{"compound": "a-InGaZnO4 (cooling rate 3 K/ps)", "system": "O atom (bonded to 1 In, 2 Ga and 1 Zn; 3.37 Å from the defect) at an O vacancy holding one H (charge -1; as H on metal; the missing O was bonded to 2 In and 1 Zn; nearest metals Zn at 1.4 Å, Ga at 1.5 Å, In at 2.4 Å, Zn at 2.9 Å and Zn at 3.5 Å)", "method": "r2SCAN", "remark": "such values missed their lab check; a learned potential made the glass; metals trap two of the electrons, and in HSE06 such forms are almost never as stable as charge +1", "nuclear quadrupole coupling constant C_Q of ¹⁷O [MHz]": -2.14, "EFG tensor asymmetry": 0.27}